compound; space group; case; theory; remark; result
HfNbInC(11-20) surface; P-3m1, trigonal; 6.4 Å film; r²SCAN; -; "⟨d_NN⟩ 2.342 Å; slab thickness d between the centres of the outermost atoms 4.901 Å; min. internuclear distance 2.077 Å"
Ag₈Ge; -; film, in (100) orientation,, about 9 Å thick, with Li for the outermost Ag; GGA-PBEsol; -; "⟨d_NN⟩ 2.695 Å; height difference Δz between the highest and lowest atoms 6.847 Å; first-neighbor distance from a substitutional site to the film's host atoms 2.653 Å"
CrIr₅(10-10) surface; P-62m, hexagonal; 8.1 Å film; GGA-PBEsol; -; "⟨d_NN⟩ 2.556 Å; slab thickness d between the centres of the outermost atoms 6.516 Å; min. internuclear distance 2.539 Å"
HfZr₂NbS₈; C2/m, monoclinic; nanosheet, 1 layer; r²SCAN+D3(BJ); -; "⟨d_NN⟩ 2.518 Å; height difference Δz between the highest and lowest atoms 2.966 Å; lattice constant a 3.579 Å; lattice parameter b 12.45 Å"
Cs2VF4; I4/mmm; (001) surface, 14.6 Å film; HSE; not the ground state; "⟨d_NN⟩ 2.370 Å; slab thickness d between the centres of the outermost atoms 11.87 Å; min. internuclear distance 2.070 Å"
RhSn2; I4/mcm; (101) surface, 4.2 Å film; r²SCAN; -; "⟨d_NN⟩ 2.684 Å; slab thickness d between the centres of the outermost atoms 2.787 Å; min. internuclear distance 2.677 Å"
FeCo₃Ni₂(11-20) surface; P3m1, trigonal; 6.1 Å film; GGA-PBEsol; -; "⟨d_NN⟩ 2.363 Å; slab thickness d between the centres of the outermost atoms 4.994 Å; min. internuclear distance 2.324 Å"
HfNb₂C₃(10-10) surface; P-3m1, trigonal; 8.3 Å film; r²SCAN; -; "⟨d_NN⟩ 2.085 Å; slab thickness d between the centres of the outermost atoms 7.030 Å; min. internuclear distance 1.957 Å"
MgCd₄Se₅; -; film, in (010) orientation,, about 9 Å thick ({110} on the underlying cubic axes), with Te for the outermost Se; GGA-PBEsol; -; "⟨d_NN⟩ 2.617 Å; height difference Δz between the highest and lowest atoms 7.441 Å; first-neighbor distance from a substitutional site to the film's host atoms 2.704 Å"
Y₃CuZn₂(101) surface; P4/mmm, tetragonal; 13.2 Å film; r²SCAN; -; "⟨d_NN⟩ 2.928 Å; slab thickness d between the centres of the outermost atoms 12.68 Å; min. internuclear distance 2.783 Å"
RuIr5; Cmmm; (100) surface, 7.6 Å film; r²SCAN; -; "⟨d_NN⟩ 2.608 Å; slab thickness d between the centres of the outermost atoms 5.596 Å; min. internuclear distance 2.579 Å"
Zr₂NiCu(001) surface; P2₁/m, monoclinic; 17.8 Å film; r²SCAN; -; "⟨d_NN⟩ 2.577 Å; slab thickness d between the centres of the outermost atoms 16.60 Å; min. internuclear distance 2.461 Å"
Ge₂SSe; P2₁/c, monoclinic; nanosheet, 1 layer; rev-vdW-DF2; -; "⟨d_NN⟩ 2.463 Å; height difference Δz between the highest and lowest atoms 2.574 Å; lattice constant a 4.278 Å; lattice parameter b 7.643 Å"
K2SrZn2S4; C2/m; (010) surface, 4.0 Å film; HSE; -; "⟨d_NN⟩ 2.471 Å; slab thickness d between the centres of the outermost atoms 4.033 Å; min. internuclear distance 2.183 Å"
Mg₂LaAs₂; -; film, in (10-11) orientation,, about 10 Å thick (on the ordered crystal's own axes), with Bi for the outermost As; GGA-PBEsol; -; "⟨d_NN⟩ 2.781 Å; height difference Δz between the highest and lowest atoms 10.40 Å; first-neighbor distance from a substitutional site to the film's host atoms 2.883 Å"
Ag2ClBr; Fmm2; (100) surface, 11.2 Å film; HSE; -; "⟨d_NN⟩ 2.566 Å; slab thickness d between the centres of the outermost atoms 9.979 Å; min. internuclear distance 2.455 Å"
TaRu5Si4; P4/mmm; (110) surface, 8.2 Å film; r²SCAN; -; "⟨d_NN⟩ 2.493 Å; slab thickness d between the centres of the outermost atoms 6.691 Å; min. internuclear distance 2.408 Å"
Zr₈Bi(001) surface; I4/mmm, tetragonal; 4.2 Å film; r²SCAN; -; "⟨d_NN⟩ 2.991 Å; slab thickness d between the centres of the outermost atoms 2.894 Å; min. internuclear distance 2.931 Å"
cubic CaF₂(311) surface; -; 6.5 Å film; HSE; -; "⟨d_NN⟩ 2.168 Å; slab thickness d between the centres of the outermost atoms 5.733 Å; min. internuclear distance 2.098 Å"
Pt4AuCu; P4/mmm; (110) surface, 9.8 Å film; r²SCAN; -; "⟨d_NN⟩ 2.690 Å; slab thickness d between the centres of the outermost atoms 8.222 Å; min. internuclear distance 2.604 Å"
Sc4CoNi3; P4/mmm; (110) surface, 6.6 Å film; GGA-PBEsol; -; "⟨d_NN⟩ 2.598 Å; slab thickness d between the centres of the outermost atoms 4.453 Å; min. internuclear distance 2.483 Å"
YRh₂Ga₂(100) surface; P4/nmm, tetragonal; 6.3 Å film; r²SCAN; -; "⟨d_NN⟩ 2.532 Å; slab thickness d between the centres of the outermost atoms 4.629 Å; min. internuclear distance 2.392 Å"
BaSr₂Ca₃(110) surface; P4/mmm, tetragonal; 13.0 Å film; r²SCAN; -; "⟨d_NN⟩ 3.978 Å; min. internuclear distance 3.935 Å"
CrRu₂(100) surface; Pnma, orthorhombic; 7.7 Å film; r²SCAN; -; "⟨d_NN⟩ 2.441 Å; slab thickness d between the centres of the outermost atoms 6.994 Å; min. internuclear distance 2.343 Å"